Compound & Case & Method & Remark & Segregation energy from the film's middle (negative if favorable) [eV per Sc] \\
\hline
t-HfO2 (101) slab in vacuum (P42/nmc, 6 cation layers) & orientation given for a 3.6 × 3.6 × 5.2 Å bulk cell, uncapped, scandium doping in the outermost cation plane, 2 Sc in place of Hf with 1 oxygen vacancy per 45 Å² cell & r2SCAN on r2SCAN+rVV10 geometries & the same calculation in r2SCAN+rVV10 missed its lab check; includes the doped film's leaving its phase; includes the doped film's leaving its phase with the dopants in the middle & -0.391 \\